First-principles data

| crystal | space group | method | mixing energy relative to VPd3 and TaPd3 in the Pm-3m structure [meV atom⁻¹] | Poisson's ratio (Voigt–Reuss–Hill average) | aggregate compressional wave velocity V_P [km/s] | isotropic aggregate V_S [km/s] | Debye characteristic temperature from elastic data [K] |
|---|---|---|---|---|---|---|---|
| Ta2VPd9 | P-3m1 | DFT-PBEsol | -60.42 | 0.315 | 5.196 | 2.702 | 366.8 |